DFT results

monoclinic MoFeAl6 (C2/m, no. 12), (100) plane strained biaxially by +2.4% | PBEsol | lattice parameter along the a axis: 8.846 Å | unit-cell parameter b: 3.717 Å | c lattice constant: 7.979 Å | crystallographic density D_x: 4.460 g cm⁻³ | average nearest-neighbor distance: 2.682 Å | minimum first-shell distance around Mo: 2.729 Å